crystal; system; method; remark; activation barrier (from the adsorbed state) [eV]; transition-state energy (relative to the separated reactants) [eV]; reverse barrier (from the adsorbed products) [eV]
amorphous SiO2 surface with an OH density of 4.1 nm⁻²; etch step (*O)2Si(OH)2 + HF(g) + HF(g) → (*O)SiF(OH)2 + *OH + HF(g) (HF breaking the Si-O back bond, with a second HF as the proton's relay), at a site where one Si atom starts bonded to O at 1.60, O at 1.63, O at 1.64, O at 1.64 Å, 1.45 nm² cell; ωB97M-V//r2SCAN+rVV10; "r2SCAN+rVV10 missed its lab check on barriers; a higher saddle may lie on the way; one patch of a glass that a learned potential made; one site of one small amorphous model; the surface is metastable, as it has a lower form"; 1.49; 0.15; 0.84